{"formula": "cubic GaAs", "sg": "F-43m, No. 216", "case": "O interstitial at the Ga core of the vacancy-type Frank partial, (111) stacking fault bounded by a 1/3⟨111⟩ partial running along ⟨110⟩, minimum-energy core found, linear defect density 1 per 16.0 Å", "xc": "dielectric-dependent r2SCAN hybrid on r2SCAN geometries", "remark": "the same calculation in r2SCAN missed its lab check in Si", "segregation energy to the dislocation for charge state 0, sign chosen so that positive means attraction [eV]": 1.50}
{"formula": "SiC", "sg": "F-43m", "case": "interstitial Li at the perfect screw dislocation, Burgers vector 1/2⟨110⟩, line along ⟨110⟩, core structure: glide set, reconstructed with a double period, one defect per 12.3 Å of line", "xc": "r²SCAN", "remark": "this method missed its lab check in Si", "defect–dislocation interaction energy, attraction counted as positive, Fermi energy 0.28 eV above the valence band edge [eV]": 0.74, "defect–dislocation interaction energy, attraction counted as positive, Fermi energy 1.72 eV above the valence band edge [eV]": 1.31}